According to r²SCAN+SOC, C7H11ClN2OS (C2) has a r2SCAN gap with the coupling of 4.16 eV.
According to r²SCAN+SOC, C3H5AgOS2 (P2_1/c) has a r2SCAN gap with the coupling of 2.00 eV.
According to r²SCAN+SOC, I3K7O2 (Cmmm) has a r2SCAN gap with the coupling of 1.65 eV.
At the r²SCAN+SOC level, C8H12N2O2 (P2_1/c) shows a r2SCAN gap with the coupling of 2.66 eV.
At the r²SCAN+SOC level, BeGa2Te4 (I-4) shows a r2SCAN gap with the coupling of 0.92 eV.
According to r²SCAN+SOC, Ca4CdSe5 (R-3m) has a r2SCAN gap with the coupling of 2.45 eV.
At the r²SCAN+SOC level, C7H7NO5S (P-1) shows a r2SCAN gap with the coupling of 2.93 eV.
According to r²SCAN+SOC, W2MoSe2S4 (P3m1) has a r2SCAN gap with the coupling of 0.50 eV.
At the r²SCAN+SOC level, C12H24CdN10O10 (P-1) shows a r2SCAN gap with the coupling of 3.67 eV.
At the r²SCAN+SOC level, ordered Ba0.5Ca0.5O (Pnma) shows a r2SCAN gap with the coupling of 3.30 eV.
According to r²SCAN+SOC, C4H12F6N2Si (C2/c) has a r2SCAN gap with the coupling of 7.81 eV.
At the r²SCAN+SOC level, InNa3O4Rb2 (Pnnm) shows a r2SCAN gap with the coupling of 2.59 eV.
According to r²SCAN+SOC, C30H28O4S4 (P-1) has a r2SCAN gap with the coupling of 3.18 eV.
According to r²SCAN+SOC, F7In3Se (P3m1) has a r2SCAN gap with the coupling of 3.08 eV.
According to r²SCAN+SOC, Br8Cs4K3Li (R-3m) has a r2SCAN gap with the coupling of 4.65 eV.
At the r²SCAN+SOC level, Zn3Se2S (Cc) shows a r2SCAN gap with the coupling of 2.01 eV.